CaY3In4 in R-3m, no. 166 | anisotropic Eliashberg theory in r2SCAN | anisotropic Eliashberg T_c (r2SCAN, with any spin-orbit correction) 0.3 K
ScZr6N8 in Fm-3m, no. 225 | anisotropic Eliashberg theory in r2SCAN | anisotropic Eliashberg T_c (r2SCAN, with any spin-orbit correction) 1.9 K
hexagonal zirconium monophosphide in P63/mmc, no. 194 | anisotropic Eliashberg theory in r2SCAN | anisotropic Eliashberg T_c (r2SCAN, with any spin-orbit correction) 0.0 K
ordered Zr0.125Ti0.875N in Fm-3m, no. 225 | anisotropic Eliashberg theory in r2SCAN | anisotropic Eliashberg T_c (r2SCAN, with any spin-orbit correction) 13.8 K
TiNbB in Cmcm, no. 63, spin-orbit: if heavy | anisotropic Eliashberg theory in r2SCAN | anisotropic Eliashberg T_c (r2SCAN, with any spin-orbit correction) 9.8 K
Y2Sc2O in P4/mmm, no. 123 | anisotropic Eliashberg theory in r2SCAN | anisotropic Eliashberg T_c (r2SCAN, with any spin-orbit correction) 2.0 K
ZrRh in Cmcm | anisotropic Eliashberg theory in r2SCAN | anisotropic Eliashberg T_c (r2SCAN, with any spin-orbit correction) 0.0 K
Sr2CuGa in Amm2, spin-orbit: if heavy | anisotropic Eliashberg theory in r2SCAN | anisotropic Eliashberg T_c (r2SCAN, with any spin-orbit correction) 0.5 K
LaMg4Pd in Cmcm, no. 63, spin-orbit: if heavy | anisotropic Eliashberg theory in r2SCAN | anisotropic Eliashberg T_c (r2SCAN, with any spin-orbit correction) 0.7 K
Zr3GeO in Cmcm, no. 63 | anisotropic Eliashberg theory in r2SCAN | anisotropic Eliashberg T_c (r2SCAN, with any spin-orbit correction) 0.2 K
YB4 in P4/mbm | anisotropic Eliashberg theory in r2SCAN | anisotropic Eliashberg T_c (r2SCAN, with any spin-orbit correction) 0.0 K
In3Se4 in R-3m, no. 166 | anisotropic Eliashberg theory in r2SCAN | anisotropic Eliashberg T_c (r2SCAN, with any spin-orbit correction) 2.0 K
Sc4TiN4 in I4/m, no. 87 | anisotropic Eliashberg theory in r2SCAN | anisotropic Eliashberg T_c (r2SCAN, with any spin-orbit correction) 0.0 K
ScTiN2 in C2/m, no. 12, spin-orbit: if heavy | anisotropic Eliashberg theory in r2SCAN | anisotropic Eliashberg T_c (r2SCAN, with any spin-orbit correction) 1.6 K
YMgIn in P63/mmc, no. 194 | anisotropic Eliashberg theory in r2SCAN | anisotropic Eliashberg T_c (r2SCAN, with any spin-orbit correction) 0.0 K
Nb3SiC in Cmcm, no. 63 | anisotropic Eliashberg theory in r2SCAN | anisotropic Eliashberg T_c (r2SCAN, with any spin-orbit correction) 1.3 K
Sc2Si3 in Fdd2, no. 43 | anisotropic Eliashberg theory in r2SCAN | anisotropic Eliashberg T_c (r2SCAN, with any spin-orbit correction) 0.2 K
Zr4Cd2O in C2/m, no. 12 | anisotropic Eliashberg theory in r2SCAN | anisotropic Eliashberg T_c (r2SCAN, with any spin-orbit correction) 3.4 K
aluminium diboride in P6/mmm, no. 191 | anisotropic Eliashberg theory in r2SCAN | anisotropic Eliashberg T_c (r2SCAN, with any spin-orbit correction) 4.1 K
BaRu2Ge2 in Fddd | anisotropic Eliashberg theory in r2SCAN | anisotropic Eliashberg T_c (r2SCAN, with any spin-orbit correction) 0.0 K
YSc2S3 in P-3m1, no. 164 | anisotropic Eliashberg theory in r2SCAN | anisotropic Eliashberg T_c (r2SCAN, with any spin-orbit correction) 7.6 K
Zr2V2C3 in C2/m, no. 12 | anisotropic Eliashberg theory in r2SCAN | anisotropic Eliashberg T_c (r2SCAN, with any spin-orbit correction) 0.7 K
TiGa2 in I41/amd, no. 141 | anisotropic Eliashberg theory in r2SCAN | anisotropic Eliashberg T_c (r2SCAN, with any spin-orbit correction) 0.0 K
Cu5Ag in P4/mmm, no. 123 | anisotropic Eliashberg theory in r2SCAN | anisotropic Eliashberg T_c (r2SCAN, with any spin-orbit correction) 0.0 K